Calculated properties

formula, symmetry, functional, result
monoclinic Co2As2O5, C2, r²SCAN+U, largest altermagnetic splitting 0.29 eV; mean altermagnetic splitting 0.067 eV; lead of the best altermagnetic order over the best other 0.3 meV per magnetic atom
alpha-Co2SiO4, -, r²SCAN+U, largest altermagnetic splitting 0.12 eV; mean altermagnetic splitting 0.011 eV; lead of the best altermagnetic order over the best other 3.2 meV per magnetic atom
orthorhombic CaReO3, Pnma, DFT-r2SCAN, largest altermagnetic splitting 0.18 eV; mean altermagnetic splitting 0.017 eV; lead of the best altermagnetic order over the best other 46.4 meV per magnetic atom
orthorhombic BaFeO2(OH), Ima2, r²SCAN+rVV10, largest altermagnetic splitting 0.17 eV; mean altermagnetic splitting 0.035 eV; lead of the best altermagnetic order over the best other 80.8 meV per magnetic atom
rhombohedral LiNiBr3, R3c, r²SCAN+U+rVV10, largest altermagnetic splitting 0.17 eV; lead of the best altermagnetic order over the best other 15.9 meV per magnetic atom
orthorhombic CsNb2Cl7, Fdd2, r²SCAN+rVV10, largest altermagnetic splitting 0.16 eV; mean altermagnetic splitting 0.031 eV; lead of the best altermagnetic order over the best other 0.0 meV per magnetic atom
orthorhombic MnO2, Pbcn, r²SCAN+U, largest altermagnetic splitting 0.28 eV; mean altermagnetic splitting 0.053 eV; lead of the best altermagnetic order over the best other 0.0 meV per magnetic atom
AgMnCl3, Cmc21, r²SCAN+rVV10, largest altermagnetic splitting 0.17 eV; mean altermagnetic splitting 0.023 eV; lead of the best altermagnetic order over the best other 0.7 meV per magnetic atom
B8 MnO, -, r²SCAN+U, largest altermagnetic splitting 0.76 eV; mean altermagnetic splitting 0.100 eV; lead of the best altermagnetic order over the best other 2.4 meV per magnetic atom
orthorhombic Na3Ni2SbO6, Fddd, DFT-r2SCAN, largest altermagnetic splitting 0.21 eV; mean altermagnetic splitting 0.025 eV; lead of the best altermagnetic order over the best other 4.3 meV per magnetic atom
monoclinic RbCrCl3, C2/c, r²SCAN+U, largest altermagnetic splitting 0.13 eV; mean altermagnetic splitting 0.037 eV; lead of the best altermagnetic order over the best other 0.0 meV per magnetic atom
tetragonal MnFeTaO6, P-421m, DFT-r2SCAN, largest altermagnetic splitting 0.58 eV; mean altermagnetic splitting 0.123 eV
ε-FeO(OH), Pmn21, r²SCAN+U, largest altermagnetic splitting 0.43 eV; mean altermagnetic splitting 0.089 eV; lead of the best altermagnetic order over the best other 43.9 meV per magnetic atom
monoclinic RuOF3, Cc, DFT-r2SCAN, largest altermagnetic splitting 0.20 eV; mean altermagnetic splitting 0.047 eV; lead of the best altermagnetic order over the best other 5.2 meV per magnetic atom
monoclinic CoCrO(PO4), C2/c, r²SCAN+U, largest altermagnetic splitting 0.53 eV
orthorhombic Fe2CrBr6, Pnnm, r²SCAN+U+rVV10, largest altermagnetic splitting 0.25 eV; mean altermagnetic splitting 0.096 eV; lead of the best altermagnetic order over the best other 1.7 meV per magnetic atom
CuSO4, C2/c, DFT-r2SCAN, largest altermagnetic splitting 0.18 eV; mean altermagnetic splitting 0.044 eV; lead of the best altermagnetic order over the best other 1.0 meV per magnetic atom
stannite-type CuMn2InSe4, I-42m, DFT-r2SCAN, largest altermagnetic splitting 0.14 eV; lead of the best altermagnetic order over the best other 5.5 meV per magnetic atom
orthorhombic Co2AsO3Cl, Ama2, r²SCAN+U, largest altermagnetic splitting 0.16 eV; mean altermagnetic splitting 0.032 eV; lead of the best altermagnetic order over the best other 12.4 meV per magnetic atom
TlCuFe2Te4, Fmm2, r²SCAN+rVV10, largest altermagnetic splitting 0.30 eV; mean altermagnetic splitting 0.055 eV; lead of the best altermagnetic order over the best other 3.2 meV per magnetic atom
CrVO4-III, -, r²SCAN+U, largest altermagnetic splitting 0.11 eV; mean altermagnetic splitting 0.021 eV; lead of the best altermagnetic order over the best other 2.2 meV per magnetic atom